Computed values

Calculations on a neutral phosphorus antisite on the arsenic site (site 2 of 3) in ordered Ga0.2Al0.8P0.4As0.6 (R3m, rhombohedral) (70-atom cell, μ_i = μ_i(pure element)) with r2SCAN yield an E_f of -0.24 eV.
Calculations on a neutral vacancy on the selenium sublattice (site 2 of 4) in Pt3 S4 Se4 Sn1 (P3m1, trigonal) (36-atom cell, μ_i = μ_i(pure element)) with HSE06+D3(BJ) (remark: doubtful: it includes the strain energy of another functional's geometry) yield an E_f of 2.47 eV.